We ran WC on the (11-20) surface of Sn3Ge4C [P3m1] (4.0 Å film) and found that its density of states within about 0.2 eV of the Fermi energy is 0.495 states/eV per atom.
When rhombohedral FeCo2Ni2 [R-3m] is calculated with GGA-PBEsol (remark: without LO-TO splitting), the top zone-centre optical mode is 298 1/cm.
When a (110)-oriented surface of cubic CuInSn [F-43m] (film thickness 8.9 Å) is calculated with GAM (remark: doubtful), the density of states within about 0.2 eV of the Fermi energy is 0.316 states/eV per atom.
We ran r2SCAN+rVV10 on a (110)-oriented surface of tetragonal Co2PtNi2Al5 [P4/mmm] (film thickness 8.0 Å) and found that its density of states within about 0.2 eV of the Fermi energy is 0.502 states/eV per atom.